DFT results

Al5P2Sb3 (I-4m2), (100) surface, 4.2 Å film by DFT-r2SCAN → surface energy σ 0.59 J/m2
HfSc6MgN8 (C2/m), neutral missing N atom (next to 1 Mg and 5 Sc), 48 atoms per supercell, pure elements as reference by DFT-PBEsol → defect formation energy 3.23 eV
LaAgCuGe2 (I-4m2) by DFT-HSE06 (remark: doubtful: it includes the strain energy of another functional's geometry) → formation energy from the elements -0.55 eV atom⁻¹
SnGa2MgN4 (I-42m), In dopant on a Sn site, substitution level 1/4 by r2SCAN+D3(BJ) (remark: doubtful) → net μ_spin per cell 0.392 μB, largest on-site spin moment 0.081 μB
Heusler GaMnCo2, W dopant on a Mn site, substitution level 1/8 by PET-OMat-S (machine-learned potential) → ΔE_sub 0.18 eV
NbTiSi4 (C2/m), neutral missing Si atom (next to 1 Nb, 4 Si and 3 Ti), 36 atoms per supercell, pure elements as reference by WC (remark: doubtful: it includes the strain energy of another functional's geometry) → defect formation energy 0.75 eV
AuRbSeS2 (C2/c) by DFT (LDA) → CBM effective mass 0.53 m_e
(11-20) PdLaAs surface (P63/mmc), film thickness 8.7 Å by DFT-r2SCAN → surface energy σ 1.20 J/m2
(10-10) GaMg2 surface (P-62m), film thickness 6.7 Å by r2SCAN+SOC → vacuum work function 3.98 eV
PdZrAs (P31m), neutral antisite As on the Pd sublattice, 27-atom simulation cell by DFT-r2SCAN (remark: doubtful: the result may have an error that comes from the set-up or the analysis) → average outward displacement of the defect's nearest neighbors 0.266 Å
Mg5Pd4Ni (P4/mmm) by DFT (LDA) → calculated electronic band gap 0.00 eV
SnRu4La4GeSi2 (I4mm) by SG4 → formation energy from the elements -0.71 eV atom⁻¹
TaTe4 (C2/c), As dopant on a Ta site, substitution level 1/6 by DFT-r2SCAN → ΔE_sub 2.44 eV
Cu3YP2 (C2/m) by HSEsol → N(E) within ~0.4 eV of EF 0.185 states/eV per atom
Y2Au (Pnma), (010) surface, 14.7 Å film by DFT-HSE06 → calculated electronic band gap 0.00 eV
CuSO4, Cl dopant on an O site (1-fold site) in a sheet, substitution level 1/16 by DFT-r2SCAN (remark: not the ground state) → a-axis lattice constant 4.496 Å, unit-cell edge length b 7.294 Å, vertical distance between the top and bottom atoms 5.007 Å, average distance from the dopant site to its nearest neighbor 2.015 Å, areal strain based on area per atom 2.352 %
Zn9Pt2Y3 (C2/m), neutral antisite Pt on the Zn sublattice (5-fold site), 28-atom simulation cell by DFT-r2SCAN → N(E) within ~0.4 eV of EF 0.447 states/eV per atom
NbScSr2O6 (C2/m), N dopant on an O site (5-fold site), substitution level 1/24 by DFT-r2SCAN → net μ_spin per cell 1 μB, largest on-site spin moment 0.666 μB
HfPt3Pd4 (Immm), (010) surface, 9.9 Å film by BEEF-vdW (remark: doubtful: it includes the strain energy of another functional's geometry) → surface energy σ 1.80 J/m2
Cu3SbSe4 (P-43m), As dopant on a Sb site, substitution level 1/4 by DFT-r2SCAN → N(E) within ~0.4 eV of EF 0.415 states/eV per atom
PdNi3Co12 (P-6m2) by PBEsol+DMFT → largest lasting magnetic moment of any d shell in the paramagnetic regime 0.824 μB, max. d-shell μ_inst 1.630 μB, QP mass enhancement 2.175
Mg4ScRh5 (P4/mmm), (110) surface, 8.8 Å film by DFT-PBEsol → N(E) within ~0.2 eV of EF 0.758 states/eV per atom
Al5BN3As3 (P3m1), Si substituting for As (site 3 of 3), 1 in 12 by DFT (LDA) (remark: doubtful: it includes the strain energy of another functional's geometry) → ΔE_sub 0.84 eV
GaAl2B3N6 (P31m) by DFT (LDA) (remark: doubtful: it includes the strain energy of another functional's geometry) → mixing enthalpy with respect to P3m1 AlBN2 and P3m1 GaBN2 -1.598 meV per atom